r2SCAN run on Hf2ZnAl3 (space group P6_3/mmc) finished: elastic stiffness C11 = 266 GPa, elastic stiffness C12 = 51.7 GPa, elastic stiffness C13 = 63.6 GPa, elastic stiffness C33 = 251 GPa, elastic stiffness C44 = 96.0 GPa
r2SCAN run on BaCuP (space group P213) finished: electric field gradient Vzz at Ba = -2.43 ×10²¹ V/m², asymmetry parameter η of the Ba EFG tensor = 0.00, Ba quadrupolar coupling constant CQ (absolute value) = 13.8 MHz, highest NQR transition frequency for Ba = 6.92 MHz, electric field gradient Vzz at Cu = 11.5 ×10²¹ V/m², asymmetry parameter η of the Cu EFG tensor = 0.00